DFT results

r2SCAN on HSE06 geometries run on hexagonal lanthanum(III) oxide in P-3m1, no. 164, Si_{La}-O_{i} associate, charge +2, spin 1/2, about Cs symmetry, nucleus: La with 7 O at 2.31 to 2.73 Å, 3.3 Å from the atom with the most spin, mean of 2 alike (remark: the isotropic part lacks core polarization) finished: isotropic part of the ¹³⁹La hyperfine tensor = 0.85 MHz, b(¹³⁹La) (A∥ = a_iso + 2b) = 3.95 MHz